Simulation summary

monoclinic Mo4NbSSe9 (Cm, no. 8), nanosheet, 1 layer | r2SCAN meta-GGA (remark: doubtful) | work function 5.61 eV
orthorhombic Ni2Pt3Co3 (Immm, no. 71), (010) surface plane, 9.3 Å film | HSE06 hybrid DFT | work function 4.68 eV
rhombohedral AgPt3Ca4 (R-3m, no. 166), (10-10) surface plane, 5.7 Å film | GGA-PBEsol (remark: doubtful: the cells may differ in a second way, such as a distortion that only some of them made, so their differences needn't come from the stated change) | work function 2.97 eV
tetragonal CoFeSrSi2 (I-4m2, no. 119), (100) surface plane, 5.9 Å film | HSE06 hybrid DFT (remark: doubtful) | work function 3.41 eV
trigonal Sn2AgPd2 (P-3m1, no. 164), (10-10) surface plane, 3.9 Å film | DFT-LDA | work function 4.76 eV
CaMnNiP2 (I-4m2), (100) surface, 7.5 Å film | rMS-RPBEl (remark: doubtful) | work function 3.69 eV
hexagonal NbYN2 (P6_3/mmc, no. 194), (11-20) surface plane, 4.7 Å film | DFT-LDA | work function 2.65 eV
cubic YPo (Fm-3m, no. 225), (001) surface plane, 15.6 Å film | HSE06 hybrid DFT | work function 3.26 eV
tetragonal La2Sr (I4/mmm, no. 139), (110) surface plane, 5.3 Å film | r2SCAN+SOC | work function 2.57 eV
orthorhombic Ag3Au2 (Immm, no. 71), (010) surface plane, 8.2 Å film | r2SCAN meta-GGA | work function 4.44 eV
monoclinic Pd6Ca2Sb (C2/m, no. 12), (100) surface plane, 4.7 Å film | r2SCAN meta-GGA | work function 3.97 eV
SrMgAl4 (P6/mmm), (10-10) surface, 16.1 Å film | optB88-vdW | work function 4.29 eV
Sr8Ag (I4/mmm), (100) surface, 20.5 Å film | GGA-PBEsol | work function 2.61 eV
Cr (Pm-3n), (001) surface, 6.2 Å film | GGA-PBEsol | work function 4.85 eV [measured: Cr (Im-3m): work function = 4.44 eV (photoelectric)]
orthorhombic Pd2B (Pnnm, no. 58), (110) surface plane, 6.9 Å film | r2SCAN meta-GGA | work function 4.35 eV
tetragonal AlZnZr2 (I4/mmm, no. 139), (100) surface plane, 10.7 Å film | HSE06 hybrid DFT | work function 3.87 eV
rhombohedral ZnNiBe6 (R-3m, no. 166), (11-20) surface plane, 3.7 Å film | r2SCAN meta-GGA | work function 4.96 eV
orthorhombic PdNb6Ta5 (Immm, no. 71), (001) surface plane, 6.9 Å film | r2SCAN meta-GGA | work function 4.62 eV
monoclinic Cu7Ni3 (C2/m, no. 12), (110) surface plane, 10.2 Å film | DFT-LDA | work function 4.87 eV
Au2SiTe4, (101) film, about 10 Å thick (on the ordered crystal's own axes) | HSE06 hybrid DFT | work function 5.12 eV
orthorhombic RuTi3 (Cmcm, no. 63), (010) surface plane, 17.7 Å film | GGA-PBEsol | work function 4.19 eV
Pd3Ca2, (110) thin film, about 9 Å thick, with Ba for the outermost Ca | GGA-PBEsol | work function 2.77 eV
tetragonal AlZn2La3 (P4/mmm, no. 123), (110) surface plane, 7.8 Å film | HSE06 hybrid DFT | work function 3.11 eV
orthorhombic PtK2As2 (Cmcm, no. 63), (100) surface plane, 9.5 Å film | DFT-LDA (remark: doubtful) | work function 2.53 eV